a-InGaZnO4 (low density, 5.24 g/cc), In atom (bonded to 6 O at 2.05 to 2.61 Å), defect-free, quenched sample 8
functional: r2SCAN meta-GGA
remark: such values missed their lab check, which had only other elements; a learned potential made the glass
C_Q (e²qQ/h) of ¹¹⁵In: -210 MHz
EFG asymmetry parameter η: 0.29